- tetragonal (P42/nmc) ZrO₂:Gd with Gd at a cation-site fraction of 6.25% and compensating V_O at an O-site fraction of 1.56%, on a (111) polar-phase template at -3% epitaxial strain, in its own energetically favored orientation, one Zr₃₀Gd₂O₆₃ quasirandom configuration: HSE06 on r²SCAN+rVV10 geometries (remark: the same calculation in r2SCAN+rVV10 missed its lab check; the tetragonal cell is distorted, and is tetragonal only on average) energy relative to the antipolar Pbca film -48.9 meV per formula unit
- cyclo[CH₂CH₂CH₂CH₂CH₂CH₂CHCH] ring adsorbed on Si-terminated PtSi(011) (b < a < c setting): detailed balance with unit sticking on optB88-vdW//rev-vdW-DF2 (remark: the same calculation in rev-vdW-DF2 missed its lab check on binding energies) log10(k_des/s⁻¹) at 200 °C -1.0, log10(k_des/s⁻¹) at 300 °C 2.4, log10(k_des/s⁻¹) at 400 °C 4.7
- wurtzite Al₀.₈₃Sc₀.₁₇N with 4.17% Gd on the cation sublattice, zero stress, single Al₃₈Sc₈Gd₂N₄₈ SQS, lowest-energy unconstrained switching path found, 48 f.u. reversed: HSE06 on r²SCAN+rVV10 geometries (remark: 4f levels left out) calculated band gap (at the transition state) 4.34 eV
- α-quartz SiO2(0001) with 9.7 geminal silanols per nm², reaction O-H* + SiMe3(NMe2) → O-SiMe3* + HNMe2 (first ligand exchange), surface cell area 1.44 nm²: r²SCAN+rVV10 (remark: this method missed its lab check on barriers) activation energy from the adsorbed state 0.40 eV, transition-state energy relative to the separated reactants -0.39 eV, activation energy of the reverse reaction starting from the adsorbed products 0.81 eV, overall kinetic barrier for reaction and desorption (largest cumulative climb between any state and a later one) 0.40 eV
- Cl + Pt system (two neutral atoms in free space), lowest electronic state found, classical scattering, repulsive part of the potential, Cl projectile on a stationary Pt target, lab-frame energy: scalar-relativistic r²SCAN (remark: not checked against measurements) Sn(E = 118 eV) 124 eV Å², Sn(E = 355 eV) 240 eV Å², Sn(E = 1182 eV) 441 eV Å², Sn(E = 3545 eV) 680 eV Å²
- SiO₂ on Si(001), Si dangling bond (backed by three Si, a centre of the Pb family) near the interface, 0.9 Å into the Si from interface 1, total charge +1, reaction: Si-H + H on an anion → bare Si + H2: DFT-r2SCAN (remark: one path at one site in one model; the H2 is bound to the site; may include a change elsewhere in the stack; the reactants have a lower arrangement; the same calculation in HSE06 missed its lab check) E_rel of the initial state (ref. neutral DB alone, H₂(g) and one hole at the Si VB edge) 0.04 eV
- CH₂C* + O* -> CHC* + OH* on Ir (211): rev-vdW-DF2 (remark: a lower path, on which other bonds change too, may exist) breaking C-H bond distance at the TS 1.62 angstrom, forming H-O bond distance at the TS 1.09 angstrom, rigid-slab imaginary frequency at the first-order saddle point, given as a positive number 504 cm^-1, Bader charge on the adsorbate in the transition state (net) -0.93 e, ZPE correction to the forward barrier -0.14 eV
- diamond-cubic Ge, S_Ge defect: r²SCAN with HSE06 band edges (remark: this method missed its lab check) lowest thermodynamically stable charge state 0.00 e
- reaction Co(iPr-amd)2* → Co(iPr-amd)* + iPr-amd* on Si-terminated CoSi2(111), iPr-amd: N,N'-diisopropylacetamidinate: rev-vdW-DF2 (remark: this method missed its lab check; the barrier may be far too high, as the path may not begin at the reactant's lowest pose; DFT didn't follow the whole path) activation energy from the adsorbed reactant 1.11 eV, Ea,app (from the gas-phase reactant) -1.53 eV
- an isolated pair of neutral Cr and Lu atoms, lowest electronic state found, head-on collision, by centre-of-mass energy: scalar-relativistic MP2 (remark: not checked against measurements; less sure, as one determinant describes the pair poorly; far from CCSD(T), as second order isn't enough) distance of closest approach at 3 eV 1.631 angstrom, distance of closest approach at 10 eV 1.440 angstrom
- polar orthorhombic (Pca21) HfO2 with La on 12.5% of the cation sites and compensating vacancies on 3.12% of the O sites, with the dopants clustered on neighbouring sites, stress-free, Hf28La4O62 cell, single domain, axis 1 the long one and 3 along the polarization as counted from fluorite: DFT-HSE06 (remark: not checked against measurements; the polar phase is strongly distorted) C44 66 GPa, C55 59 GPa, C66 96 GPa
- wurtzite ZnO with 25% Ca on the cation sublattice, stress-free, Zn₃₆Ca₁₂O₄₈ SQS supercell, one configuration, monodomain: DFT-HSE06 (remark: not checked against measurements) C11 175 GPa, C12 107 GPa, C13 96 GPa, C33 140 GPa, C44 39 GPa
- a single Nb adatom on Co(0001): r²SCAN+rVV10 (remark: this method missed its lab check on barriers) lowest hopping diffusion barrier 0.199 eV
- O(2×2)/Ru(0001) surface with hcp-site O at 1/4 ML coverage, surface O atom (bonded to 2 Ru, and to Si of the adsorbate; 0.6 Å above the adsorbate-free surface's top heavy atom) beside intact adsorbed SiCl2, adsorbate coverage of 0.99 per nm²: PBEsol ΔSCF on r²SCAN+rVV10 geometries (remark: its lab check passed, but had no case like this; a bond of the surface opens) O 1s binding energy (referenced to the Fermi level, calibrated to one measured line) 530.15 eV
- amorphous InGaZnO4, Ga atom (with a share of the trapped electrons; neighbours O at 1.81, 1.83 and 1.96 Å; nearest metal Ga at 2.60 Å; 1.56 Å from the defect) at an O vacancy (charge 0; the missing O was bonded to 2 Ga and 1 Zn; nearest metals Ga at 1.6 Å, Ga at 1.6 Å, Zn at 2.0 Å, Zn at 3.8 Å and In at 3.8 Å): r²SCAN ΔSCF (remark: not checked against measurements; a learned potential made the glass) Ga 2p core-level binding energy shift relative to the Ga average in the defect-free film -0.05 eV
- diamond cubic Si (Fd3̄m), nearest-neighbor Pd_Si–Hᵢ pair, N↑ − N↓ equivalent to 0 μB at q = +1 and 1 μB at q = 0: HISS (remark: this method missed its lab check) E(+/0) - E_VBM 0.57 eV, E_CBM - E(+/0) 0.85 eV